DFT results

We ran Stillinger-Weber (force field) on trigonal ordered CdS0.5Se0.5 (P3m1, No. 156) and found that its lowest ω_opt(Γ) (< 0 if imaginary) is 84.74 cm^-1.
We ran GGA-PBE on an isolated sheet of InGaSSe (in-plane εxx = εyy = +1.5%) and found that its lowest ω_opt(Γ) (< 0 if imaginary) is 50.64 cm^-1.
We ran GGA-PBE on rhombohedral ordered InP0.5As0.5 (R3m, No. 160) and found that its lowest ω_opt(Γ) (< 0 if imaginary) is 47.99 cm^-1.
When cubic STO (Pm-3m, No. 221) ([111] axis strained uniaxially by +1.6%) is calculated with rigid-ion Morse (force field), the lowest ω_opt(Γ) (< 0 if imaginary) is 156.1 cm^-1.
When rhombohedral In5GaN6 (R3, No. 146) is calculated with SevenNet-l3i5 (machine-learned potential), the lowest ω_opt(Γ) (< 0 if imaginary) is 89.25 cm^-1.
We ran GGA-PBE on monoclinic ordered TiSi0.5Ge0.5 (P2/m, No. 10) ([100] axis strained uniaxially by -3.6%) and found that its lowest ω_opt(Γ) (< 0 if imaginary) is 95.37 cm^-1.
When wurtzite indium(III) antimonide is calculated with GGA-PBE, the lowest ω_opt(Γ) (< 0 if imaginary) is 30.18 cm^-1.
We ran PET-OMat-S+D3(BJ) (machine-learned potential) on GaAlN2 (P3m1) and found that its lowest ω_opt(Γ) (< 0 if imaginary) is 182.4 cm^-1.
We ran MACE-MPA-0 (machine-learned potential) on tetragonal Mo9PtTiCu (P4mm, No. 99) and found that its lowest ω_opt(Γ) (< 0 if imaginary) is 37.33 cm^-1.
We ran PET-OMAD-S (machine-learned potential) on rhombohedral potassium niobium oxide (R3m, No. 160) (+1.6% equibiaxial strain in (0001)) and found that its lowest ω_opt(Γ) (< 0 if imaginary) is 159.8 cm^-1.
We ran GGA-PBEsol on dhcp copper ([11-20] axis strained uniaxially by +1.5%) and found that its lowest ω_opt(Γ) (< 0 if imaginary) is 80.44 cm^-1.
When HfZr2SiO8 (C2/m) is calculated with SevenNet-0+D3(BJ) (machine-learned potential), the lowest ω_opt(Γ) (< 0 if imaginary) is 66.83 cm^-1.